Calculated properties

| Crystal | Space group | Theory | Theoretical band gap E_g [eV] |
|---|---|---|---|
| Sr2ZrSnO6 | P4/mmm | HSE06@PBE | 5.5 |